First-principles data

Crystal & Space group & Theory & Result \\
\hline
ZrTi2Pd4As4 & Pm & r2SCAN & number of electrons in occupied 4s states per As atom 1.6; normalized first moment of the occupied As 4s projected density of states about E$_{F}$ -12.03 eV; number of electrons in occupied 4p states per As atom 3.7; normalized first moment of the occupied As 4p projected density of states about E$_{F}$ -4.12 eV \\
NbTa$_{6}$W$_{5}$ & Immm, no. 71 & r2SCAN & g(E$_{F}$) 0.85 per eV per atom \\
C16H10BrFO & P-1 & r2SCAN & r2SCAN-calculated gap in the absence of spin-orbit effects 2.36 eV \\
La3AuSnSe7 & P63 & r²SCAN+rVV10 & mean La Bader volume 21.7 Å3; mean Au Bader volume 22.3 Å3; mean Sn Bader volume 18.9 Å3; mean Se Bader volume 30.2 Å3 \\